Calculated properties

compound	case	theory	remark	ν̃_harm [cm⁻¹]
clean Si(100)-p(2×2) with buckled dimers	band of the Si-N stretch of N bonded to two C and Si (mixed with the motion of the slab's own bonds; one mode per cell) at the reacting site after the step Hf(NEtMe)4 → Hf(NEtMe)3* + NEtMe*, cell area 1.2 nm²	rev-vdW-DF2	the product may have lower forms	651